{"formula": "Si diffusion along the Σ3(111)[1-10] symmetric tilt GB in fcc Ir", "xc": "RPBE", "remark": "the same calculation in r2SCAN missed its lab check", "segregation energy from its most stable site in bulk Ir (negative if bound) [eV]": -0.12}